crystal & space group & case & theory & remark & result & expt. \\
\hline
AsInPPt$_{10}$Tl & No. 25 & - & GGA-PBE & doubtful: it includes the strain energy of another functional's geometry & mixing energy relative to Pt$_{10}$Tl$_{2}$AsP and Pt$_{10}$In$_{2}$AsP in the Pmmm structure -0.030 meV per atom & - \\
SnSSe & P-3m1 & under -0.8% of biaxial strain in the (0001) plane (on the ordered crystal's own axes) & PBE+D3(BJ) & - & lattice constant a 3.725 Å; length of lattice vector c 11.86 Å & unstrained SnSSe (CdI2 type (C6), P-3m1): a = 3.716 Å \\